1. Sr2MnO4 (space group I4/mmm): r²SCAN+U theoretical smallest direct band-gap energy E_g,dir 1.22 eV
2. V2SiO5 (space group Fddd): r²SCAN+U theoretical smallest direct band-gap energy E_g,dir 1.51 eV